DFT results

single indium adatom at a close-packed step of Al(100) / transition-state theory on r2SCAN+rVV10 (remark: this method missed its lab check on barriers) / hop frequency per pathway along the bottom of the step at 25 °C 3.5e+09 s⁻¹ / hop frequency per pathway along the bottom of the step at 100 °C 1.2e+10 s⁻¹ / hop frequency per pathway along the bottom of the step at 250 °C 4.9e+10 s⁻¹
monoclinic ZrO2 in P21/c, Os on Zr's site, charge +2, spin 1, about C1 symmetry, nucleus: Zr with 7 O at 2.04 to 2.27 Å, 3.46 Å from the atom with the most spin / PBEsol on HSE06 geometries (remark: hardly checked against measurements for such a metal; the isotropic part lacks core polarization) / ⁹¹Zr anisotropic hyperfine coupling constant b (A∥ = a + 2b) -1.20 MHz
cubic trimolybdenum silicide (Mo3Si) in No. 223, Sb dissolved, element-rich limits at μi = μi(pure element) or where a vacancy formation energy reaches zero, other compounds neglected / r2SCAN meta-GGA (remark: this method missed its lab check; this route is in doubt) / equilibrium Ea for Mo-vacancy-assisted diffusion from the ground-state site, Mo-rich 6.65 eV / activation energy for Mo-vacancy-mediated diffusion at equilibrium under Si-rich conditions, referenced to the most stable site 4.45 eV
nitrogen-doped t-Hf0.5Zr0.5O2 (P42/nmc), anion-site dopant fraction 3.12%, compensating oxygen-vacancy fraction 1.56% of O sites, epitaxially strained to the (111) plane of the polar phase at 0% biaxial strain, in its own lowest-energy orientation, single Hf16Zr16O61N2 SQS / r2SCAN+rVV10 (remark: not checked against measurements) / ⟨ε∞⟩ 5.03
diamond-cubic Ge in Fd-3m, Ta on Ge's site, at the measured lattice, charge -1, spin 1, about Td symmetry, nucleus: Ta with 4 Ge at 2.52 Å, part of the defect and with the most spin / PBEsol on HSE06 geometries / ∫(ρ↑ − ρ↓) dV over the atom's Voronoi cell 1.216 electrons
amorphous In2O3, O atom (neighbours In at 2.13 Å (which has 6 O), In at 2.17 Å (6 O), In at 2.21 Å (5 O), In at 2.31 Å (6 O); 2.37 Å from the defect) at an O vacancy holding one H (charge +1; as H on metal; the missing O was bonded to 4 In; nearest metals In at 2.0 Å, In at 2.4 Å, In at 2.5 Å, In at 2.6 Å and In at 3.4 Å) / r2SCAN ΔSCF (remark: not checked against measurements; a learned potential made the glass; without the cell's charged background, about 0.2 eV higher per unit of positive charge) / O 1s core-level binding energy shift relative to the O average in the defect-free film 0.08 eV
α-quartz SiO2 in P3221, Al on Si's site next to B on Si's site, in its lowest form at each charge / r2SCAN meta-GGA (remark: the pair may not be bound; not checked against measurements) / trace of the relaxation volume tensor for q = -2, EF at the VBM -4.4 Å3 / relaxation volume of the defect with charge -2, electron chemical potential at the CBM -34.3 Å3 / linear strain dependence of the formation energy under in-plane biaxial tension on (001), defect charge -2, Fermi level pinned at the valence band edge 0 meV/% / dE_f/dε for uniaxial stress ∥ [100] (ε > 0 in tension, q = -2, EF = E_VBM, min. over orientations) -23 meV/% / max. dE_f/dε over orientations (uniaxial stress ∥ [100], tensile ε > 0, q = -2, EF = E_VBM) 24 meV/%
Si(100)-(2×1), with one H on each dimer atom, reaction Si-H* + Ti(NMe2)4 → Si-NMe2* + TiH(NMe2)3 (ligand's swap with surface hydrogen), 1.18 nm² cell / transition-state theory on r2SCAN+rVV10 (remark: not checked against measurements; the products lie above the transition state) / log10 of the rate constant (s⁻¹) for reaction from the adsorbed state at 100 °C -0.3 / log10 of the rate constant (s⁻¹) for reaction from the adsorbed state at 200 °C 2.3 / log10 of the rate constant (s⁻¹) for reaction from the adsorbed state at 300 °C 4.1 / log10 of the rate constant (s⁻¹) for reaction from the adsorbed state at 400 °C 5.3
hexagonal molybdenum monophosphide (MoP) in No. 187, Rh dissolved, element-rich limits at μi = μi(pure element) or where a vacancy formation energy reaches zero, other compounds neglected / optB86b-vdW on r2SCAN geometries (remark: not checked against measurements) / equilibrium Ea for interstitial diffusion from the ground-state site, Mo-rich 5.19 eV / equilibrium Ea for interstitial diffusion from the ground-state site, P-rich 6.57 eV
subsurface interstitial F under the Ir(100) surface, 1.7 F atoms/nm², most stable site 2.15 to 4.3 Å deep / RPBE on rescaled rev-vdW-DF2 geometries (remark: the same calculation in rev-vdW-DF2 missed its lab check on pure metals; the real surface reconstructs, unlike this one) / solution energy E_sol of F relative to HF(g) − ½ H2(g) (E_sol < 0 exothermic) 6.83 eV / energy referenced to fluorine adsorbed on the surface 6.59 eV
amorphous GaZnO_x (Ga/Zn = 1/5), O atom (neighbours Ga at 1.83 Å (which has 4 O), Zn at 2.00 Å (4 O), Zn at 2.01 Å (4 O), Zn at 2.30 Å (5 O)), defect-free, melt-quenched sample 1, broadened by 1 eV, energy scale aligned to the experimental peak of ZnO / r2SCAN with a full core hole (remark: not checked against measurements; a learned potential made the glass) / O K-edge absorption cross section at the 1st of 2 peaks 1.07 Mb / σ_peak (O K-edge, 2nd of 2 peaks) 0.79 Mb
theta-aluminium oxide, Al vacancy adjacent to the H interstitial (V(Al)–H(i)), charge +1, spin 3/2, on the Al site with 4 O at a mean 1.77 Å, about Cs symmetry, nucleus: Al with 4 O at 1.75 to 1.80 Å, 3.38 Å from the atom with the most spin, mean of 2 alike / r2SCAN on HSE06 geometries (remark: the isotropic part lacks core polarization) / ²⁷Al isotropic hyperfine coupling constant -4.88 MHz / ²⁷Al anisotropic hyperfine constant b (A∥ = a + 2b) 0.23 MHz